DFT results

compound & symmetry & theory & remark & energy of mixing from HfNbPd and HfNbNi in the P4/nmm structure [meV/atom] \\
\hline
Hf$_2$Nb$_2$NiPd & P4mm, no. 99 & rSCAN & doubtful: it includes the strain energy of another functional's geometry & 8.739 \\